Calculations on Na migration by the vacancy mechanism in V2N [P-31m] (on V's site, paired with a vacancy of V) with RPBE on r2SCAN geometries (remark: the same calculation in r2SCAN missed its lab check) yield an E_a for diffusion at constant c_v of 2.26 eV.

With r²SCAN, we obtain for vacancy-mediated migration of Mn in AlTa2C [P63/mmc] (on Al's site, paired with a vacancy of Al) (remark: this method missed its lab check) an E_a for diffusion at constant c_v of 1.00 eV.

With optB86b-vdW on r2SCAN geometries, we obtain for vacancy-mediated migration of Mg in AlSc [Pm-3m] (on Sc's site, paired with a vacancy of Sc) (remark: the same calculation in r2SCAN missed its lab check; the whole cell distorts, so it may depend on the cell's size; an upper bound) an E_a for diffusion at constant c_v of 1.51 eV.

With PBEsol on r2SCAN geometries, we obtain for vacancy-mediated migration of Au in AlRh [Pm-3m] (on Al's site, paired with a vacancy of Al) (remark: the same calculation in r2SCAN missed its lab check) an E_a for diffusion at constant c_v of 2.80 eV.